{"formula": "CdBaSiTe4", "sg": "P4/nbm, no. 125", "xc": "r2SCAN+rVV10", "theoretical density [g cm⁻³]": 4.98, "energy above the lowest-energy combination of other phases [meV/atom]": 20, "cohesive energy per atom [eV/atom]": 3.43}
{"formula": "Be6ZnO7", "sg": "R3, no. 146", "xc": "HSE06", "calculated smallest direct gap [eV]": 7.37, "theoretical density [g cm⁻³]": 3.70, "energy above the lowest-energy combination of other phases [meV/atom]": 58}